DFT results

At the DFT-r2SCAN level, ScBa2TaO6 in P4/mmm (P4/mmm chemical order, 67% hetero-pairs) (remark: doubtful: it includes the strain energy of another functional's geometry) shows an energy relative to the ordered Pmm2 structure of -38.14 meV per atom.
At the GFN1-xTB (tight binding) level, Mo2S3 in P2_1/m ((100) plane strained biaxially by +1.2%) (remark: doubtful: it relaxed to a cell whose proportions differ from the given one's by over 8%) shows a DOS within ~0.2 eV of EF of 0.203 states/eV per atom, a strain energy Es of 1.695 meV per atom and a mean in-plane stress σ∥ (positive = tensile) of 1.208 GPa.